First-principles data

- Mg$_6$BSi$_2$ [P$\bar{6}$2m]: GGA-PBE bulk modulus 62 GPa
- CdSnBr$_6$ [R3]: PET-OMAD-S+D3(BJ) (machine-learned potential) bulk modulus 17 GPa
- ScRuB [P-62m]: PET-MAD-S 1.6 (machine-learned potential) bulk modulus 180 GPa
- InGaSe$_3$ [P6$_3$/mmc]: GGA-PBE bulk modulus 54 GPa